triclinic tellurium tetraiodide (TeI4) [No. 2], Se atom occupying an I lattice site (1-fold site), on 1 of 24 sublattice sites by SOGGA (remark: doubtful: it includes the strain energy of another functional's geometry) -> substitution energy 1.71 eV
Ca2ZrPbO6 [R3] by SevenNet-l3i5 (machine-learned potential) -> VRH shear modulus G 54.10 GPa, isotropic Young's modulus in the Voigt–Reuss–Hill (VRH) scheme 141.4 GPa, c11 219.4 GPa, c12 106.8 GPa, c13 80.82 GPa, c33 153.4 GPa
triclinic Pt5Cu3 [No. 1], neutral missing Pt atom (site 4 of 5), periodic cell with 24 atoms by DFT-PBEsol -> density of electronic states g(E) within roughly 0.4 eV on either side of the Fermi level 0.899 states/eV per atom
hexagonal LaB2C6 [No. 191] by DFT-PBEsol -> bulk modulus K 160 GPa
monoclinic In3Ga2P5 [No. 5] by PET-OMat-S+D3(BJ) (machine-learned potential) -> bulk modulus K 71 GPa
monoclinic strontium pyrotantalate (Sr2Ta2O7) [No. 12] by SCAN (remark: doubtful: it includes the strain energy of another functional's geometry) -> formation energy -3.26 eV atom⁻¹
tetragonal Sr2Pd3CuZn4 [No. 115] by DFT-PBEsol -> density of electronic states g(E) within roughly 0.4 eV on either side of the Fermi level 0.379 states/eV per atom
trigonal HfPd2Te6 [No. 164], Se atom occupying a Te lattice site (site 2 of 3), on 1 of 24 sublattice sites by DFT (r2SCAN) -> density of electronic states g(E) within roughly 0.4 eV on either side of the Fermi level 0.462 states/eV per atom
monoclinic Sc6N5 [No. 12], neutral missing N atom (site 2 of 3), periodic cell with 33 atoms by hybrid DFT (HSE06) -> density of electronic states g(E) within roughly 0.4 eV on either side of the Fermi level 0.220 states/eV per atom
monoclinic InAlSe2(010) surface [No. 15], 12.1 Å thin film by hybrid DFT (HSE06) -> VBM depth below vacuum 5.97 eV
ZrFeNi2Pd2 [Imm2] by DFT (r2SCAN) (remark: doubtful: the cell and its end members may not have kept one structure) -> formation energy referenced to the F-43m phases of ZrFeNi4 and ZrFePd4 -7.497 meV per atom
In2AlN2As [Imm2], (100) surface, 5.5 Å film by rev-vdW-DF2 (remark: doubtful: it includes the strain energy of another functional's geometry) -> surface energy per unit area 1.12 J/m²